First-principles data

r2SCAN+rVV10 run on near-interface Ge dangling-bond defect backed by one Ge and two Si at SiO2 on relaxed Si0.25Ge0.75(001), 1.4 Å into the Si0.25Ge0.75 from interface 1, total charge 0, reaction: Ge• + NH3 → Ge-NH2 + H (remark: one path at one site in one model; the released atom ends up bonded, not free; an end point may not be fully relaxed; the products have a lower arrangement; not checked against measurements) finished: final-state energy on the reaction path, measured from the unreacted neutral dangling bond and isolated NH3 = 0.73 eV
r2SCAN+rVV10 run on unsaturated bond on a Si atom bonded to three other Si atoms, close to the interface of HfO2 on Si(001), 0.6 Å into the Si from interface 1, the upper (001) face of Si against HfO2, total charge 0, reaction: Si• + NH3 → Si-NH2 + H (remark: one path at one site in one model; the bonds that change differ from those named; the released atom ends up bonded, not free; the products have a lower arrangement; not checked against measurements) finished: final-state energy on the reaction path, measured from the unreacted neutral dangling bond and isolated NH3 = 0.30 eV
HISS run on a Si dangling bond (backed by three O) near the interface of SiO2 on Si(001), 3.1 Å into the amorphous SiO2 from interface 1, total charge 0, reaction: Si• + NH3 → Si-NH2 + H (remark: one path at one site in one model; the bonds that change differ from those named; the products have a lower arrangement; not checked against measurements) finished: final-state energy on the reaction path, measured from the unreacted neutral dangling bond and isolated NH3 = -0.34 eV